DFT results

Within rev-vdW-DF2, CCC on θ-CuAl2(101), Al/Cu termination (remark: the surface itself rearranges) is found to have a q_ads (Bader) of -2.75 e, a ΔΦ_ads at an area of 1.41 nm² per adsorbate of 0.17 eV and an upper end of the adsorbate's harmonic vibrational spectrum of 1720 cm^-1.
Within r2SCAN+rVV10, HfCp2Cl2 adsorbed on hydroxylated monoclinic ZrO2(-111), with 4.5 bridging OH per nm² (coverage 0.75 per nm², intact) (remark: partly dissociated, with a bond stretched by over 18%; at best metastable, as a reacted form is lower in r2SCAN+rVV10; a bond of the surface opens) is found to have an adsorbate net charge from Bader analysis of -0.09 e and an E_vac(after adsorption) − E_vac(before adsorption) of 0.20 eV.
atomic H adsorbed on Si-terminated CoSi2(111) precovered with 3.4 (EtCp) per nm² (1.49 nm² cell) was studied in rev-vdW-DF2 (remark: the layer has a lower arrangement that the search missed), where its q_ads (Bader) equals -0.36 e, its work function shift upon adsorption equals -0.02 eV and its upper end of the adsorbate's harmonic vibrational spectrum equals 1732 cm^-1.
AlH(CH3)2 adsorbed on Al-terminated RuAl(100) precovered with 2.5 Me-amd per nm² (1.61 nm² cell, Me-amd: N,N'-dimethylacetamidinate) was studied in rev-vdW-DF2, where its q_ads (Bader) equals -0.39 e, its work function shift upon adsorption equals 0.22 eV and its upper end of the adsorbate's harmonic vibrational spectrum equals 3008 cm^-1.